According to r²SCAN+D3(BJ), Sc3InTe6 (R3m) has a computed Eg^dir of 1.200 eV.

At the DFT-HSE06 level, tetragonal barium tungsten oxide (+2% biaxial strain in (100), no Poisson relaxation) shows a computed Eg^dir of 6.353 eV, a strain energy of 4.507 meV per atom and an average in-plane stress (σxx + σyy)/2 (tensile > 0) of 2.334 GPa.